{"compound": "SrPd2As2", "space_group": "No. 139", "system": "(110) facet", "method": "r2SCAN", "surface energy [J/m2]": 0.82}
{"compound": "Y3Zr2Sn2Bi", "space_group": "No. 63", "method": "r2SCAN", "bulk modulus [GPa]": 81}